Simulation summary

Compound & Symmetry & Case & lab value & Theory & Remark & Result \\
\hline
TaSTe & P-6m2 & - & - & PBE+D3(BJ) & - & average volume per atom 21.5 Å^3/atom \\
smithsonite (ZnCO3) & R-3c & at 10 GPa & ZnCO3 (R-3c) at ambient pressure: density 4.4 g/cm³ (298 K); ZnCO3 (smithsonite, R-3c) at ambient pressure: a = 4.653 Å & DFT (PBEsol) & - & cell length a 4.604 Å; lattice parameter c 14.28 Å; theoretical density 4.767 g/cm³; average nearest-neighbour interatomic distance 1.440 Å; minimum distance from Zn to its nearest neighbors 2.053 Å; maximum first-shell bond length around zinc 2.053 Å \\
tetragonal TlAsSi2N4 & I-4, No. 82 & at 4 GPa & - & DFT (PBEsol) & - & N(E) within ~0.2 eV of E_F 0.442 states/eV per atom \\
orthorhombic Hg2SrSi2 & Imm2, No. 44 & (001)-plane biaxial strain: +2.4% & - & DFT (PBE) & - & cell length a 4.159 Å; length of lattice vector b 5.356 Å; lattice parameter c 11.09 Å; theoretical density 7.329 g/cm³; average nearest-neighbour interatomic distance 2.724 Å; minimum distance from Si to its nearest neighbors 2.466 Å \\
monoclinic NiFeS4 & P2/m, No. 10 & uniaxial [100] strain of +0.5% & - & DFT-LDA & - & average volume per atom 13.5 Å^3/atom \\
SnSe & - & two-dimensional crystal, +0.75% in-plane biaxial strain & - & DFT (PBE) & - & IP 4.34 eV \\
monoclinic Ni3Pd & C2/m, No. 12 & uniaxial [001] strain of +0.8% & - & DFT (PBE) & - & calculated bandgap 0.00 eV \\
rhombohedral GaInO3 & R32, No. 155 & - & - & vdW-DF-cx & doubtful: it includes the strain energy of another functional's geometry & ΔH_f -1.78 eV atom⁻¹ \\
tetragonal InScY2N4 & I4/mmm, No. 139 & (110)-plane biaxial strain: -2% & - & mBJ & - & calculated bandgap 1.55 eV \\
Nb3Mo3Al2 & R32 & - & - & DFT (PBEsol) & - & cell length a 7.122 Å; lattice parameter c 8.688 Å; theoretical density 8.101 g/cm³; average nearest-neighbour interatomic distance 2.584 Å; minimum distance from Mo to its nearest neighbors 2.515 Å; maximum first-shell bond length around molybdenum 3.088 Å \\
orthorhombic Zr2SrBaO6 & Amm2, No. 38 & - & - & DFT (PBEsol) & - & maximum first-shell bond length around strontium 3.195 Å \\
monoclinic LiAsSe2 & C2/m, No. 12 & - & - & DFT (PBEsol) & - & lowest optical phonon frequency at Γ (imaginary shown as negative) 66.27 cm-1 \\
monoclinic NbTaO5 & Pm, No. 6 & uniaxial [001] strain of +2% & - & HSE06@PBE & - & calculated bandgap 3.83 eV \\
monoclinic Al4TiCo2 & Cm, No. 8 & - & - & r2SCAN meta-GGA & - & average distance from the Ti site to its 14 nearest neighbors 2.822 Å \\
rhombohedral Mg4CdS5 & R3m, No. 160 & - & - & DFT (PBEsol) & - & directional harmonic mean hole mass ⟨1/m_h*⟩⁻¹ 0.598 m₀ \\
monoclinic Ni3Pd2Co3 & Pm, No. 6 & - & - & DFT (PBE) & - & cell length a 4.486 Å; length of lattice vector b 2.602 Å; lattice parameter c 8.353 Å; theoretical density 9.636 g/cm³; average nearest-neighbour interatomic distance 2.503 Å; angle between the a and c axes of the conventional cell 90.89 ° \\